DFT results

Within r2SCAN, quasi-harmonic to first order, hexagonal WSi2 [P6_222] is found to have a mean linear thermal expansion at 300 K by r2SCAN of 7.3 10⁻⁶/K, a mean linear thermal expansion from 300 to 1000 K by r2SCAN of 8.1 10⁻⁶/K, a mean Grüneisen parameter at 300 K by r2SCAN of 1.92 and a thermal pressure coefficient at 300 K by r2SCAN of 5.07 MPa/K. Experiment gives WSi2 (I4/mmm) a linear thermal expansion coefficient of 8.12 10⁻⁶/K.

NaBa3Nd3Si6O20 [Ama2] was studied in r2SCAN, quasi-harmonic to first order, where its mean linear thermal expansion at 300 K by r2SCAN equals 7.8 10⁻⁶/K, its mean linear thermal expansion from 300 to 1000 K by r2SCAN equals 8.9 10⁻⁶/K, its mean Grüneisen parameter at 300 K by r2SCAN equals 1.10, its thermal pressure coefficient at 300 K by r2SCAN equals 2.10 MPa/K, its thermal expansion along a at 300 K by r2SCAN equals 5.7 10⁻⁶/K and its thermal expansion along b at 300 K by r2SCAN equals 5.6 10⁻⁶/K.